Computed values

Cs₂KHSe₂O₈ (space group C2/m) | r²SCAN (remark: doubtful: the cell and its end members may not have kept one structure) | ΔE_mix vs. C2/m Cs₃HSe₂O₈ and C2/m K₃HSe₂O₈: 4.048 meV/atom